DFT-PBEsol predicts that trigonal Co<sub>3</sub>PtNi<sub>2</sub> in P3m1, No. 156 has a mean density of states in a window of roughly ±0.2 eV centred on E<sub>F</sub> of 1.157 states/eV per atom, a spin polarization near E<sub>F</sub> of -71.05 %, a maximum atom-resolved spin moment of 1.745 μ_B and a m<sub>L</sub> (most magnetic element) of 0.081 μ_B.

DFT-PBEsol predicts that orthorhombic Ti<sub>2</sub>V<sub>2</sub>CN<sub>3</sub> in Cmmm, No. 65 (+3.6% strain along the [001] axis, no transverse cell relaxation) has a mean density of states in a window of roughly ±0.2 eV centred on E<sub>F</sub> of 0.516 states/eV per atom, an E<sub>strain</sub> of 18.04 meV atom⁻¹ and an applied uniaxial stress (σ > 0 for tension) of 18.02 GPa.

MS1 predicts that AgCu3Ga3 in I4mm (on the lattice of AgCu3Al3) (remark: doubtful) has a mean density of states in a window of roughly ±0.2 eV centred on E<sub>F</sub> of 0.274 states/eV per atom.

DFT-PBEsol predicts that orthorhombic Zr<sub>3</sub>Se in Cmcm, No. 63 (+4.5% uniaxial deformation along [010]) has a mean density of states in a window of roughly ±0.2 eV centred on E<sub>F</sub> of 0.758 states/eV per atom, an E<sub>strain</sub> of 16.60 meV atom⁻¹ and an applied uniaxial stress (σ > 0 for tension) of 5.301 GPa.

SCAN+rVV10 gives 1T-vanadium(IV) sulfide ((10-10) in-plane biaxial strain of -0.5%) a mean density of states in a window of roughly ±0.2 eV centred on E<sub>F</sub> of 0.714 states/eV per atom and a ⟨v<sub>F</sub>⟩ of 3.194 10⁵ m/s.

r2SCAN+rVV10 predicts that orthorhombic TaPd<sub>3</sub> in Pmmn, No. 59 has a mean density of states in a window of roughly ±0.2 eV centred on E<sub>F</sub> of 0.493 states/eV per atom.

DFT-PBEsol predicts that tetragonal CaPt<sub>2</sub>ZnSi in P4/nmm, No. 129 has a mean density of states in a window of roughly ±0.2 eV centred on E<sub>F</sub> of 0.462 states/eV per atom, a C<sub>11</sub> of 149.8 GPa, a C<sub>12</sub> of 78.75 GPa, a C<sub>13</sub> of 120.0 GPa, a C<sub>33</sub> of 191.1 GPa and a C<sub>44</sub> of 44.52 GPa.

DFT-PBEsol gives Ru6CoCu in Pm-3 (on the lattice of Ru6CoAg) a mean density of states in a window of roughly ±0.2 eV centred on E<sub>F</sub> of 1.358 states/eV per atom, a spin polarization near E<sub>F</sub> of 5.52 % and a maximum atom-resolved spin moment of 1.343 μ_B.

WC gives LaSe2 in P4/nmm a mean density of states in a window of roughly ±0.2 eV centred on E<sub>F</sub> of 0.178 states/eV per atom.

rev-vdW-DF2 predicts that monoclinic VMoNbS<sub>6</sub> in Cm, No. 8 has a mean density of states in a window of roughly ±0.2 eV centred on E<sub>F</sub> of 0.424 states/eV per atom.

DFT-HSE06 predicts that monoclinic In<sub>2</sub>Se (diindium selenide) in C2/m, No. 12 has a mean density of states in a window of roughly ±0.2 eV centred on E<sub>F</sub> of 0.122 states/eV per atom.

AM05 gives Nb2TaMo6 in C2/m (-4.5% uniaxial strain along [100]) a mean density of states in a window of roughly ±0.2 eV centred on E<sub>F</sub> of 0.521 states/eV per atom.

DFT (LDA) gives rhombohedral Al<sub>2</sub>SbBi in R-3m, No. 166 a mean density of states in a window of roughly ±0.2 eV centred on E<sub>F</sub> of 0.535 states/eV per atom and a ⟨v<sub>F</sub>⟩ of 8.084 10⁵ m/s.

DFT-r2SCAN gives trigonal Mo<sub>2</sub>TaSe<sub>2</sub>Te<sub>4</sub> in P3m1, No. 156 a mean density of states in a window of roughly ±0.2 eV centred on E<sub>F</sub> of 0.448 states/eV per atom.

DFT-r2SCAN gives tetragonal Sr<sub>2</sub>Pt<sub>3</sub>AuGa<sub>4</sub> in P-4m2, No. 115 ((001) in-plane biaxial strain of +2%) a mean density of states in a window of roughly ±0.2 eV centred on E<sub>F</sub> of 0.450 states/eV per atom, an E<sub>strain</sub> of 2.908 meV atom⁻¹ and an avg. in-plane stress (+ = tension) of 1.189 GPa.

LAK predicts that tetragonal InMn<sub>2</sub>Rh<sub>3</sub> in P4/mmm, No. 123 (+1.6% uniaxial deformation along [001]) has a mean density of states in a window of roughly ±0.2 eV centred on E<sub>F</sub> of 0.624 states/eV per atom, a spin polarization near E<sub>F</sub> of 39.36 %, a maximum atom-resolved spin moment of 4.000 μ_B, an E<sub>strain</sub> of 1.913 meV atom⁻¹ and an applied uniaxial stress (σ > 0 for tension) of 2.488 GPa.